Computed values

We ran ωB97M-V//r²SCAN+rVV10 on the reaction ZrBr* + F* + SiBr4(g) → ZrBr2* + SiFBr3(g) at a top Zr atom (originally bonded to 6 F; already out on the surface, 6.4 Å from its lattice site) on fluorinated monoclinic ZrO2(-111), with 18.0 F per nm² (in a rebuilt form of the surface, 1.33 nm² cell) (remark: not checked against measurements; the surface has many rebuilt forms, and lower ones may exist; the surface is metastable, as it has a lower form) and found that its reaction energy of the ligand's uptake is -0.27 eV. We ran RPBE//r²SCAN+rVV10 on the reaction Al(NH2)* + F* + NH3(g) → Al(NH2)2* + HF(g) at a top Al atom (originally bonded to 6 F) on α-AlF3(01-12) at its sixfold site (1.92 nm² cell) (remark: not checked against measurements) and found that its reaction energy of the ligand's uptake is 0.68 eV. We ran RPBE//r²SCAN+rVV10 on the reaction Zr(NMe2)3* + F* + Ga(NMe2)3(g) → Zr(NMe2)4* + GaF(NMe2)2(g) at a top Zr atom (originally bonded to 6 F) on non-crystalline ZrF₄ (1.39 nm² slab cell) (remark: not checked against measurements; a state may be metastable; one site of one small amorphous model) and found that its reaction energy of the ligand's uptake is 1.04 eV.